[r2SCAN] tetragonal Cu5 Mg1 Zn2 (P4/mmm): interband contribution to ε_2 at 0.5 eV = 36, interband contribution to ε_2 at 0.75 eV = 11, interband contribution to ε_2 at 1 eV = 4.7, interband contribution to ε_2 at 1.25 eV = 2.6, interband contribution to ε_2 at 1.5 eV = 1.7, interband contribution to ε_2 at 2 eV = 1.4
[r2SCAN] tetragonal C1 Mg1 Ni1 Rh2 (P4/mmm): interband contribution to ε_2 at 3 eV = 11, interband contribution to ε_2 at 5 eV = 6.1
[r2SCAN] La4AuIn12 (Im-3m): interband contribution to ε_2 at 3 eV = 9.5, interband contribution to ε_2 at 5 eV = 7.9
[r2SCAN] PtCu3 (Pm-3m): interband contribution to ε_2 at 0.5 eV = 11, interband contribution to ε_2 at 0.75 eV = 15, interband contribution to ε_2 at 1 eV = 34, interband contribution to ε_2 at 1.25 eV = 30, interband contribution to ε_2 at 1.5 eV = 25, interband contribution to ε_2 at 2 eV = 18
[r2SCAN] tetragonal Ga1 In4 Pd1 (I4_1/amd): interband contribution to ε_2 at 3 eV = 7.8, interband contribution to ε_2 at 5 eV = 3.6
[r2SCAN] Sc2Pt2Ga3Sn (Cm): interband contribution to ε_2 at 3 eV = 16, interband contribution to ε_2 at 5 eV = 9.0
[r2SCAN] orthorhombic Co1 Mo2 Ni1 (Pmmm): interband contribution to ε_2 at 0.5 eV = 103, interband contribution to ε_2 at 0.75 eV = 64, interband contribution to ε_2 at 1 eV = 53, interband contribution to ε_2 at 1.25 eV = 51, interband contribution to ε_2 at 1.5 eV = 43, interband contribution to ε_2 at 2 eV = 31
[r2SCAN] rhombohedral Cu2 Sr2 Zn15 (R-3m): interband contribution to ε_2 at 3 eV = 12, interband contribution to ε_2 at 5 eV = 4.2
[r2SCAN] tetragonal Ba2 Ga3 In4 Zn1 (P-4m2): interband contribution to ε_2 at 0.5 eV = 60, interband contribution to ε_2 at 0.75 eV = 29, interband contribution to ε_2 at 1 eV = 22, interband contribution to ε_2 at 1.25 eV = 21, interband contribution to ε_2 at 1.5 eV = 22, interband contribution to ε_2 at 2 eV = 26
[r2SCAN] ZrTe (P-6m2): interband contribution to ε_2 at 0.5 eV = 22, interband contribution to ε_2 at 0.75 eV = 19, interband contribution to ε_2 at 1 eV = 19, interband contribution to ε_2 at 1.25 eV = 23, interband contribution to ε_2 at 1.5 eV = 22, interband contribution to ε_2 at 2 eV = 14
[r2SCAN] hexagonal C2 Ge1 Mn4 Si1 (P-6m2): interband contribution to ε_2 at 3 eV = 19, interband contribution to ε_2 at 5 eV = 14
[r2SCAN] Sc4HfN4 (R-3m): interband contribution to ε_2 at 0.5 eV = 39, interband contribution to ε_2 at 0.75 eV = 34, interband contribution to ε_2 at 1 eV = 32, interband contribution to ε_2 at 1.25 eV = 25, interband contribution to ε_2 at 1.5 eV = 9.2, interband contribution to ε_2 at 2 eV = 3.4
[r2SCAN] orthorhombic Ge4 La2 Li1 Si2 (Cmmm): interband contribution to ε_2 at 0.5 eV = 83, interband contribution to ε_2 at 0.75 eV = 52, interband contribution to ε_2 at 1 eV = 38, interband contribution to ε_2 at 1.25 eV = 29, interband contribution to ε_2 at 1.5 eV = 22, interband contribution to ε_2 at 2 eV = 16
[r2SCAN] La3RhIn5 (P-62m): interband contribution to ε_2 at 3 eV = 14, interband contribution to ε_2 at 5 eV = 8.2
[r2SCAN] Y5TaRu6 (Immm): interband contribution to ε_2 at 0.5 eV = 46, interband contribution to ε_2 at 0.75 eV = 20, interband contribution to ε_2 at 1 eV = 12, interband contribution to ε_2 at 1.25 eV = 16, interband contribution to ε_2 at 1.5 eV = 15, interband contribution to ε_2 at 2 eV = 15
[r²SCAN+rVV10] monoclinic At1 C2 Sr2 (C2/c): interband contribution to ε_2 at 3 eV = 1.4, interband contribution to ε_2 at 5 eV = 2.9